r2SCAN+D3(BJ) gives ScAu8Ag2 in C2/m a V/N of 17.3 A^3/atom. r2SCAN predicts that V_Zn^{0} in Pt5Pd2Zn in C2/m, no. 12 (32-atom cell) has a mean outward NN displacement Δr around the defect of -0.036 angstrom and a maximum displacement of a host atom from its unrelaxed position of 0.047 angstrom.